DFT results

## amorphous oxide of In and Zn in the atomic ratio 5:1, O atom (bonded to 4 In and 1 Zn at 2.05 to 2.37 Å), defect-free, quenched sample 4
r²SCAN results
remark: such values missed their lab check; a learned potential made the glass; the sign means little, as η is near 1
quadrupole coupling C_Q of ¹⁷O: -1.77 MHz
field-gradient asymmetry η: 0.94

## amorphous oxide of In and Zn in the atomic ratio 2:1, O atom (bonded to 3 In and 1 Zn; 2.68 Å from the defect) at an O vacancy (charge +2; the missing O was bonded to 4 In; nearest metals In at 2.1 Å, In at 2.3 Å, In at 2.5 Å, In at 2.6 Å and In at 3.3 Å)
r²SCAN results
remark: such values missed their lab check; a learned potential made the glass
quadrupole coupling C_Q of ¹⁷O: 4.76 MHz
field-gradient asymmetry η: 0.30

## amorphous mixed oxide of indium, gallium and zinc in the atomic proportions 3:2:1, O atom (bonded to 1 In and 2 Ga; 2.36 Å from the defect) at an O vacancy (charge +2; the missing O was bonded to 1 In and 2 Ga; nearest metals Ga at 1.7 Å, In at 2.4 Å, Ga at 2.9 Å, Ga at 3.0 Å and In at 3.4 Å)
LAK on r2SCAN geometries results
remark: such values missed their lab check; a learned potential made the glass; includes a lasting rearrangement of the glass
quadrupole coupling C_Q of ¹⁷O: 4.56 MHz

## amorphous In2O3, O atom (bonded to 4 In at 2.11 to 2.24 Å), defect-free, quenched sample 5
r²SCAN results
remark: such values missed their lab check; a learned potential made the glass
quadrupole coupling C_Q of ¹⁷O: -2.10 MHz
field-gradient asymmetry η: 0.37

## amorphous mixed oxide of indium, gallium and zinc in the atomic proportions 1:1:4, O atom (bonded to 1 Ga and 3 Zn; 3.90 Å from the defect) at an O vacancy with one H 3.0 Å away (charge -1; as H on metal; the missing O was bonded to 1 In and 2 Zn; the metals nearest to the vacant site are In at 1.5 Å, Zn at 1.7 Å, Zn at 2.6 Å, Ga at 3.1 Å and Zn at 3.1 Å)
r²SCAN results
remark: such values missed their lab check; a learned potential made the glass; metals trap two of the electrons, and in HSE06 such forms are almost never as stable as charge +1
quadrupole coupling C_Q of ¹⁷O: -2.50 MHz
field-gradient asymmetry η: 0.69

## amorphous Ga2O3, O atom (bonded to 3 Ga; 3.07 Å from the defect) at an O vacancy holding one H (charge +1; as H on metal; the missing O was bonded to 3 Ga; nearest metals Ga at 1.9 Å, Ga at 1.9 Å, Ga at 2.2 Å, Ga at 3.2 Å and Ga at 3.4 Å)
LAK on r2SCAN geometries results
remark: such values missed their lab check; a learned potential made the glass
quadrupole coupling C_Q of ¹⁷O: 4.64 MHz

## amorphous oxide of Ga and Zn in the atomic ratio 1:5, O atom (bonded to 4 Zn; 3.69 Å from the defect) at interstitial H (charge +1; as a hydroxyl; nearest metals Ga at 2.5 Å, Zn at 2.6 Å, Zn at 2.9 Å, Zn at 2.9 Å and Zn at 3.0 Å)
r²SCAN results
remark: such values missed their lab check; a learned potential made the glass; the sign means little, as η is near 1
quadrupole coupling C_Q of ¹⁷O: 2.10 MHz
field-gradient asymmetry η: 0.93

## amorphous mixed oxide of indium, gallium and zinc in the atomic proportions 2:1:3, O atom (bonded to 1 In and 2 Zn; to 2 In and 2 Zn without the defect; 2.70 Å from the defect) at an O vacancy (charge 0; the missing O was bonded to 3 In and 1 Zn; nearest metals In at 2.2 Å, In at 2.3 Å, Zn at 2.4 Å, Zn at 3.2 Å and Zn at 3.2 Å)
r²SCAN results
remark: such values missed their lab check; a learned potential made the glass; it may ionize in a larger cell; includes a lasting rearrangement of the glass; the sign means little, as η is near 1
quadrupole coupling C_Q of ¹⁷O: 3.92 MHz
field-gradient asymmetry η: 0.96

## amorphous oxide of Ga and Zn in the atomic ratio 5:1, O atom (bonded to 3 Ga; 3.36 Å from the defect) at an O vacancy holding two H (charge 0; as two H on metals; the missing O was bonded to 3 Ga; nearest metals Ga at 1.7 Å, Ga at 1.9 Å, Ga at 2.3 Å, Ga at 3.3 Å and Ga at 3.4 Å)
HSE06 on r2SCAN geometries results
remark: such values missed their lab check; a learned potential made the glass
quadrupole coupling C_Q of ¹⁷O: 5.77 MHz

## amorphous In-Ga oxide (In:Ga = 1:1), O atom (neighbours Ga at 1.92 Å (which has 5 O), Ga at 2.05 Å (4 O), In at 2.19 Å (6 O), In at 2.21 Å (4 O); 2.43 Å from the defect) at an O vacancy holding one H (charge +1; as H on metal; the missing O was bonded to 1 In and 2 Ga; nearest metals Ga at 1.6 Å, In at 2.1 Å, Ga at 2.1 Å, In at 3.5 Å and Ga at 3.7 Å)
LAK on r2SCAN geometries results
remark: such values missed their lab check; a learned potential made the glass
quadrupole coupling C_Q of ¹⁷O: 1.07 MHz
field-gradient asymmetry η: 0.40

## amorphous In-Ga oxide (In:Ga = 1:5), O atom (bonded to 4 Ga; 3.93 Å from the defect) at interstitial H (charge -1; as a hydroxyl; nearest metals Ga at 2.2 Å, Ga at 2.4 Å, In at 2.7 Å, In at 3.0 Å and Ga at 3.2 Å)
LAK on r2SCAN geometries results
remark: such values missed their lab check; a learned potential made the glass; metals trap two of the electrons, and in HSE06 such forms are almost never as stable as charge +1; includes a lasting rearrangement of the glass
quadrupole coupling C_Q of ¹⁷O: 2.55 MHz

## amorphous oxide of In and Ga in the atomic ratio 2:1, O atom (bonded to 2 In and 1 Ga; 3.44 Å from the defect) at an O vacancy holding one H (charge +1; as H on metal; the missing O was bonded to 4 In; nearest metals In at 2.2 Å, In at 2.2 Å, In at 2.5 Å, In at 2.6 Å and Ga at 3.6 Å)
LAK on r2SCAN geometries results
remark: such values missed their lab check; a learned potential made the glass
quadrupole coupling C_Q of ¹⁷O: 3.94 MHz

## amorphous In-Ga-Zn oxide (In:Ga:Zn = 3:1:1), O atom (bonded to 2 In and 2 Zn at 1.97 to 2.14 Å), defect-free, quenched sample 6
HSE06 on r2SCAN geometries results
remark: such values missed their lab check; a learned potential made the glass
quadrupole coupling C_Q of ¹⁷O: 3.32 MHz

## amorphous oxide of In and Ga in the atomic ratio 1:2, O atom (bonded to 2 In and 2 Ga at 2.00 to 2.36 Å), defect-free, quenched sample 8
r²SCAN results
remark: such values missed their lab check; a learned potential made the glass
quadrupole coupling C_Q of ¹⁷O: -2.82 MHz
field-gradient asymmetry η: 0.35

## amorphous In-Ga-Zn oxide (In:Ga:Zn = 1:3:2), O atom (bonded to 2 Ga and 2 Zn; 2.67 Å from the defect) at interstitial H (charge -1; as H on metal; nearest metals In at 1.9 Å, Ga at 1.9 Å, Zn at 2.0 Å, Ga at 3.1 Å and Ga at 3.3 Å)
r²SCAN results
remark: such values missed their lab check; a learned potential made the glass; usually not the lowest form at this charge
quadrupole coupling C_Q of ¹⁷O: -2.47 MHz
field-gradient asymmetry η: 0.36

## amorphous Ga-Zn oxide (Ga:Zn = 2:1), O atom (bonded to 2 Ga and 1 Zn; 3.60 Å from the defect) at an O vacancy holding one H (charge +1; as H on metal; the missing O was bonded to 3 Ga; nearest metals Ga at 1.8 Å, Ga at 1.9 Å, Ga at 2.8 Å, Ga at 3.5 Å and Ga at 3.7 Å)
r²SCAN results
remark: such values missed their lab check; a learned potential made the glass; includes a lasting rearrangement of the glass
quadrupole coupling C_Q of ¹⁷O: 4.89 MHz
field-gradient asymmetry η: 0.42